DFT results

Within r2SCAN+rVV10, a loss peak (mostly the Sn-H stretch of SnH bonded to three Si) in the infrared difference spectrum (after less before, reacting groups only, field normal to the surface, 20 cm-1 line width) of the step Cl* + H* → HCl(g) (at neighbouring atoms of two dimers in one row (Si-Cl and Sn-H)) on otherwise clean Si(001)-(2×1) surface (cell covering 2.4 square nanometres) (remark: not checked against measurements; this method's intensities are noisy on Si and Ge, and weak ones by twofold or more; the product may have lower forms) is found to have an IR intensity loss per cell (equivalent single line of the same peak height) of 32 km/mol.
Within r2SCAN+rVV10, a loss peak (mostly the O-H stretch of hydrogen-bonded OH bonded to Si) in the infrared difference spectrum (after less before, reacting groups only, field normal to the surface, 20 cm-1 line width) of the step O-H* + SiMe3(NMe2) → O-SiMe2(NMe2)* + CH4 on amorphous SiO2 with 4.1 OH/nm² (cell covering 1.5 square nanometres) (remark: not checked against measurements; one small patch, and a learned potential made the glass; noisy force constants; the product may have lower forms) is found to have an IR intensity loss per cell (equivalent single line of the same peak height) of 12 km/mol.